Simulation summary

Within hybrid DFT (HSE06), Al on Hf's site near the interface of monoclinic HfO2(001) on amorphous SiO2 (0.6 Å into the monoclinic HfO2 from interface 2, at a site bonded to 7 O) (remark: one site in one model; involves a charge at which the stack's own anions bond to each other; this method missed its lab check; includes rebonding) is found to have an ε_vert(+1→0) − E_VBM(monoclinic HfO2) of 5.61 eV, a Franck-Condon shift in the final state of the +1 → 0 charge transition of 4.59 eV and a mass-weighted displacement ΔQ between charge states +1 and 0 of 4.5 amu^½ Å.